Q: What does r2SCAN give for BaCaScNbO6 [F-43m] (remark: doubtful)?
A: The hole effective mass mh* harmonically averaged over directions is 1.329 m_e.

Task: estimate the TASK result for Rb4ZnAs2 [R-3m].
Answer: hole effective mass mh* harmonically averaged over directions 2.558 m_e

Task: estimate the PBEsol result for Pb5Se4Te [R3m].
Answer: hole effective mass mh* harmonically averaged over directions 0.655 m_e, elastic stiffness c11 54.79 GPa, elastic stiffness c12 50.86 GPa, elastic stiffness c13 5.11 GPa and elastic stiffness c33 18.88 GPa

Q: What does MS-B86bl give for Zn3SeTe2 [Imm2]?
A: The hole effective mass mh* harmonically averaged over directions is 0.219 m_e.

Q: What does r2SCAN give for In3GaAl2P6 [P3m1]?
A: The hole effective mass mh* harmonically averaged over directions is 0.331 m_e.

Task: estimate the PBEsol result for BaLaAuTe3 [P2_1/m].
Answer: hole effective mass mh* harmonically averaged over directions 0.502 m_e

Q: What does SCAN+rVV10 give for LiTaSe2 [P-6m2]?
A: The hole effective mass mh* harmonically averaged over directions is 0.847 m_e.

Q: What does r2SCAN give for CaAgGaSe2S [P1]?
A: The hole effective mass mh* harmonically averaged over directions is 1.086 m_e.

Task: estimate the rMGGAC result for Ga2S5 [C2/m] (remark: doubtful).
Answer: hole effective mass mh* harmonically averaged over directions 0.992 m_e

Q: What does r2SCAN give for vacancy-ordered double perovskite cesium zirconium bromide [Fm-3m] (remark: doubtful)?
A: The hole effective mass mh* harmonically averaged over directions is 1.399 m_e.

Q: What does PBEsol give for CuBS2 [P2_1]?
A: The hole effective mass mh* harmonically averaged over directions is 1.400 m_e, the shear modulus (VRH average) is 39.71 GPa, the E_Hill is 100.8 GPa, the VRH Poisson's ratio is 0.270 and the longitudinal acoustic velocity (polycrystalline average) is 5.761 km/s.

Q: What does PBEsol give for Cd2In3AlO8 [R-3m] (remark: doubtful)?
A: The hole effective mass mh* harmonically averaged over directions is 1.578 m_e.